Ge dangling-bond defect of the Ge_2O≡Ge type near the interface of GeO2 on Ge(001) (0.9 Å into the Ge from interface 1, total charge 0, reaction: Ge-H + H2O → Ge-OH + H2) was studied in r²SCAN (remark: one path at one site in one model; an end point may not be fully relaxed; more than one step, with one saddle converged; not checked against measurements), where its transition-state energy relative to the isolated neutral passivated site and gas-phase H2O equals 1.13 eV.